Calculated properties

## gas-phase reaction BiEt2 → BiEt + Et
ωB97M-V//PBE0-D3(BJ) results
remark: not checked against measurements
bond dissociation enthalpy, ΔH_298: 155.0 kJ/mol
reaction Gibbs energy, Δ_rG, at T = 298 K and p = 1 bar: 101 kJ/mol
reaction Gibbs energy, Δ_rG, at T = 500 K and p = 1 bar: 63 kJ/mol
reaction Gibbs energy, Δ_rG, at T = 700 K and p = 1 bar: 25 kJ/mol

## gas-phase reaction Mg(acac)2(C2H4) → Mg(acac)2 + C2H4, acac: acetylacetonato
ωB97M(2)//PBE0-D3(BJ) results
remark: not checked against measurements; a ligand is only loosely held
bond dissociation enthalpy, ΔH_298: 12.0 kJ/mol

## gas-phase reaction W(tBu)F5 → WF5 + tBu
r²SCAN-D4//PBE0-D3(BJ) results
bond dissociation enthalpy, ΔH_298: 178.5 kJ/mol

## the gas-phase reaction ZnH(NMe2) → Zn(NMe2) + H
ωB97M-V//PBE0-D3(BJ) results
bond dissociation enthalpy, ΔH_298: 345.5 kJ/mol
reaction Gibbs energy, Δ_rG, at T = 298 K and p = 1 bar: 310 kJ/mol
reaction Gibbs energy, Δ_rG, at T = 500 K and p = 1 bar: 285 kJ/mol
reaction Gibbs energy, Δ_rG, at T = 700 K and p = 1 bar: 260 kJ/mol